Calculated properties

Sn_Rh at the Σ5 (310)[001] STGB of CsCl-type RhAl, substituting on the most open Rh site, one solute atom per 0.84 nm² | r2SCAN (remark: not checked against measurements) | E_seg relative to a substitutional site in bulk RhAl (negative if bound) -2.64 eV